Computed values

At the PET-OMat-S (machine-learned potential) level, Cs2Rb2Au2HCl (P2/m) shows a bulk modulus of 10 GPa.

According to MACE-MPA-0 (machine-learned potential), Au2GeSb (R3m) has a bulk modulus of 71 GPa.